DFT results

At the r²SCAN level, Mn3Fe4 [I4/mmm] shows a formation energy of 0.22 eV/atom.

According to r²SCAN, neutral lithium at an interstitial site in Ga5AlPSb5 [P1] (24-atom host supercell, chemical potentials taken from the elemental phases) (remark: doubtful) has a formation energy of -0.20 eV.